Q: What does r2SCAN give for a vacancy-ordered double perovskite SnRb2Br6(111) slab (12.3 Å film)?
A: The electron affinity χ is 4.72 eV.

Q: What does PBE give for the (11-20) surface of MgSnN2 (R3m) (6.7 Å film)?
A: The electron affinity χ is 4.31 eV.

Q: What does PBE give for a zinc-blende AlP(110) slab (#216) (7.7 Å film)?
A: The electron affinity χ is 4.39 eV.

Task: estimate the PBEsol result for an AlGa4P5(100) slab (#44) (3.9 Å film).
Answer: electron affinity χ 3.77 eV

Task: estimate the PBE result for a SnMgCTe(11-20) slab (#160) (5.8 Å film).
Answer: electron affinity χ 4.15 eV

Task: estimate the LDA result for an atomically thin sheet of CdI2-type PtSe2 (2 layers).
Answer: electron affinity χ 4.89 eV

Task: estimate the HSE06@PBE result for a Hg2MgS2Se(11-20) slab (#156) (4.3 Å film).
Answer: electron affinity χ 3.50 eV

Q: What does SCAN give for a (010) slab of cerussite (PbCO3) (5.2 Å film)?
A: The electron affinity χ is 2.87 eV.